Task: estimate the r2SCAN result for an O atom (bonded to 1 Ga and 2 Zn; 3.68 Å from the defect) at an O vacancy (charge 0; the missing O was bonded to 2 In and 1 Zn; nearest metals In at 1.6 Å, In at 1.9 Å, Zn at 3.4 Å, Zn at 3.4 Å and Zn at 3.5 Å) in a-InGaZnO₄ (low density, 5.53 g/cc) (remark: such values missed their lab check; a learned potential made the glass).
Answer: ¹⁷O C_Q -4.72 MHz and EFG asymmetry parameter η 0.76

Task: estimate the transition-state theory on optB88-vdW//r2SCAN+rVV10 result for the reaction O-H* + HfCp(OMe)3 → O-Hf(OMe)3* + CpH (HfCp(OMe)3 = (cyclopentadienyl)trimethoxohafnium) on methylated amorphous SiO2 (a model of SiOCH), with 2.8 Si-CH3 and 1.4 OH per nm² (1.45 nm² cell, gas at 10 Pa) (remark: r2SCAN+rVV10 missed its lab check on sticking probabilities; one patch of a glass that a learned potential made; the slab may have a lower form; with estimated vibrations).
Answer: log10 of the first-order rate constant for reaction of the adsorbed species, in s⁻¹, at 250 °C 5.8